According to rev-vdW-DF2, W(CH3NCH2)(N(CH3)2) adsorbed on Si-terminated tetragonal WSi2(112) has a shortest bond from adsorbate W to surface Si of 2.50 Å, a shortest bond from adsorbate W to surface W of 3.08 Å, a shortest bond from adsorbate C to surface Si of 1.93 Å, a shortest bond from adsorbate N to surface Si of 1.86 Å, a longest W-N bond length within the adsorbate of 2.25 Å and a longest C-N bond length within the adsorbate of 1.48 Å.